1. Pb2ZrTiO6 (P4mm), -3% uniaxial strain along [110]: HSE06 calculated band gap Eg 3.08 eV
2. MnNiH₄ (P4/mmm, No. 123): optB86b-vdW calculated band gap Eg 0.00 eV